DFT results

Task: estimate the HSE result for CdHgZn2TeSe3 (space group #6) (remark: doubtful: it includes the strain energy of another functional's geometry).
Answer: energy of mixing from CdHgZn2Te4 and CdHgZn2Se4 in the Pm structure 22.64 meV/atom